First-principles data

## Al2Co3Zr in P4/mmm
DFT-HSE06 results
density of states within about 0.4 eV of the Fermi level: 0.358 states/eV per atom

## NbTiC2 in Pmm2, lattice fixed to that of WNbC2
DFT-PBEsol results
density of states within about 0.2 eV of the Fermi level: 0.834 states/eV per atom
mean Fermi velocity: 2.723 10⁵ m/s